Calculated properties

With rev-vdW-DF2, we obtain for the band of the O-H stretch of OH bonded to two Hf (one mode per cell) at the reacting site after the step O-MoF5* + H2O → O-MoF4(OH)* + HF (earlier: MoF6 binds at O-H and loses F as HF) on hydroxylated monoclinic HfO2(-111), with 2.3 terminal OH and 2.3 bridging OH per nm² (1.3 nm² cell) (remark: not checked against measurements; other bonds also changed, which the equation doesn't show; the product may have lower forms) an IR intensity per cell with the field normal to the surface of 17 km/mol.

Calculations on the band of the bend of OH bonded to two Ir (2 modes per cell) at the reacting site after the step H2O → OH* + H* (H2O dissociates at a bond to H) on Ir(111) (clean) (A_cell = 1.0 nm²) with r2SCAN+rVV10 (remark: not checked against measurements; the product may have lower forms) yield an IR intensity per cell with the field normal to the surface of 54 km/mol.

Calculations on the band of the twist of CH2 bonded to C and N (mixed with the rock of CH3 bonded to C; the lower in wavenumber of 2 such; one mode per cell) at the reacting site before the step (O)2Hf(NEtMe)2* + H2O → (O)2Hf(NEtMe)(OH)* + HNEtMe (earlier: Hf(NEtMe)4 binds at O-H and loses NEtMe as HNEtMe, then the grafted group loses NEtMe as HNEtMe to another O-H) on a-SiO2 surface at a coverage of 4.1 OH/nm² (A_cell = 1.5 nm²) with r2SCAN+rVV10 (remark: not checked against measurements; one small patch, and a learned potential made the glass) yield an IR intensity per cell with the field normal to the surface of 0.1 km/mol.

Calculations on the band of the antisymmetric C-H stretch of CH3 bonded to C (2 modes per cell) at the reacting site after the step O-H* + Ru(EtCp)2 → O-Ru(EtCp)* + EtCpH on hydroxylated α-Al2O3(0001) surface with 15.3 bridging OH groups per nm² (A_cell = 1.4 nm²) with rev-vdW-DF2 (remark: not checked against measurements; the product may have lower forms) yield an IR intensity per cell with the field normal to the surface of 11 km/mol.